Task: estimate the SCAN result for CdGeO₃ ilmenite (remark: doubtful: it includes the strain energy of another functional's geometry).
Answer: energy of formation -1.66 eV/atom

Task: estimate the r2SCAN+rVV10 result for Ca6NiAs2 (P-62m) (remark: doubtful: it includes the strain energy of another functional's geometry).
Answer: energy of formation -0.72 eV/atom

Q: What does r2SCAN meta-GGA give for Ba₂Cu₃AuP₈ (C2, no. 5)?
A: The energy of formation is -0.43 eV/atom.

Q: What does PET-OMat-S (machine-learned potential) give for La₃Ni₄In₂ (C2/m, no. 12)?
A: The energy of formation is -0.39 eV/atom.